With GGA-PBE, we obtain for ordered CdS0.5Se0.5 (#160) (R3m-ordered, unlike-pair fraction 25%) a volume of 28 Å³ per atom.